product complex for the gas-phase abstraction reaction Ta(CH3)3Cl2 + CF3 → Ta(CH2)(CH3)2Cl2 + CHF3, doublet / ωB97X-D3(BJ) / C-H distance (bond that the reaction breaks): 3.74 Å / C-H Mayer bond order (bond that the reaction breaks): 0.00 / C-H distance (bond that the reaction forms): 1.10 Å / C-H Mayer bond order (bond that the reaction forms): 0.99
Re in P63/mmc, no. 194 / RPBE (remark: in r2SCAN the structure is unstable, or nearly so, even before it's strained) / lattice constant a: 2.783 Å / lattice constant c: 4.499 Å
inward diffusion of Cl at the Mo(111) surface, 1.9 Cl atoms/nm², from its most stable site on the surface to that 2.15 to 4.3 Å deep / BEEF-vdW on rescaled rev-vdW-DF2 geometries (remark: not checked against measurements; the saddle leads to a state with a displaced host atom) / overall barrier (without zero-point energy): 8.69 eV
pristine Au(111), ordered monolayer of the thiol C11H22S (R-SH → RS* + ½ H2, R = undec-10-enyl), 5.49 molecules per nm², 2 per cell / rev-vdW-DF2 (remark: without the metal adatoms that real thiolates bind; without the herringbone reconstruction) / number of gauche bonds in the tails: 0 per cell / mean number of bonds to the surface: 2 per molecule / mean bond length from the molecule's S to the surface's Au: 2.52 Å
(111)-oriented bixbyite Y2O3 fluorinated to 3.1 bridging F per nm² and then covered with 0.5 adsorbed HF per nm², 1.94 nm² cell / r2SCAN+rVV10 / mean Bader charge (added H bonded to 1 O): 0.56 e / mean H-O bond length (added H bonded to 1 O): 0.963 Å
a-InGaZnO (In:Ga:Zn = 3:2:1), O atom (bonded to 1 In and 2 Ga; to 2 In and 2 Ga without the defect; 1.54 Å from the defect) at an O vacancy (charge +2; the missing O was bonded to 1 In and 2 Ga; nearest metals Ga at 1.9 Å, Ga at 2.1 Å, In at 2.1 Å, In at 3.3 Å and Ga at 3.5 Å) / LAK on r2SCAN geometries (remark: such values missed their lab check; a learned potential made the glass; includes a lasting rearrangement of the glass) / quadrupole coupling C_Q of ¹⁷O: 4.58 MHz
amorphous Ga-Zn oxide (Ga:Zn = 1:1), O atom (bonded to 1 Ga and 2 Zn; 3.03 Å from the defect) at interstitial H (charge +1; as a hydroxyl; nearest metals Zn at 2.4 Å, Zn at 2.4 Å, Zn at 2.6 Å, Ga at 2.7 Å and Zn at 2.7 Å) / r²SCAN (remark: such values missed their lab check; a learned potential made the glass; includes a lasting rearrangement of the glass) / quadrupole coupling C_Q of ¹⁷O: 3.65 MHz / field-gradient asymmetry η: 0.30
bilayer of a-HfO2 on top of a-InGaZn4O7, O atom (bonded to 1 H at 0.97 Å and 2 Hf at 2.13 to 2.18 Å; bonded to the added H; 4.4 Å into the amorphous HfO2 from the interface) at an O vacancy with added H (charge +3; 5.1 Å into the amorphous HfO2 from the interface) in a stack / HSE (remark: one small model of the interface; includes a wider rearrangement of the stack; atoms move off their sites; the passivant doesn't stay bonded at the defect; the defect has rebonded away from its first site) / intrinsic-atomic-orbital (IAO) charge of O (ground state): -0.76 e
diamond cubic Si in Fd-3m, Sb on Si's site next to interstitial N, in its lowest form at each charge / HSE / lowest principal value of the elastic dipole (positive if it expands the crystal) (charge +1, Fermi level at the valence band top): 0.1 eV / middle principal value of the elastic dipole (positive if it expands the crystal) (charge +1, Fermi level at the valence band top): 11.3 eV / highest principal value of the elastic dipole (positive if it expands the crystal) (charge +1, Fermi level at the valence band top): 19.8 eV
Si0.5Ge0.5(100)-(2×1):H with one H per dimer atom, C atom (in C7H7O; bonded to H and 2 C; one of 5 alike) of reacted benzaldehyde (turned into C7H7O (with H from the slab, on Si)), coverage 0.82 per nm² / PBEsol ΔSCF on r2SCAN+rVV10 geometries (remark: not checked against measurements; one random arrangement of the alloy; other products may be lower) / core-level C 1s binding-energy shift (relative to C bonded to H and 2 C in gaseous benzaldehyde, a mean over 5 such atoms): -1.56 eV
Sb2Te3, Sb recoil, tetradymite structure, bonded to 6 Te, 140-atom cell at 0 K, at r2SCAN+rVV10's lattice, kicked along [-1 0.39 0.61 0.14], 19° from pointing at a bonded neighbour, on a line that passes 1.0 Å from the Te atom 2.8 Å ahead, one trajectory after a recoil of 20.6 eV / r2SCAN molecular dynamics / time of the highest potential energy: 244.5 fs / distance of the struck atom from its site (at the highest potential energy): 3.44 Å / closest Sb-Sb approach in the cell: 2.67 Å / closest Sb-Te approach in the cell: 1.97 Å / closest Te-Te approach in the cell: 2.13 Å
Zn_3/F-TiN(111) (full F layer on the next N sites), lowest flat-lying form / r2SCAN+rVV10 (remark: an idealized termination) / shortest Zn-Zn distance within the cluster: 2.69 Å / shortest distance to a surface F atom: 3.24 Å / net Bader charge on the cluster: 0.10 e / net Hirshfeld spin moment on the cluster: 0.0 μB / adhesion energy against the free cluster frozen in this shape (positive if bound): 0.40 eV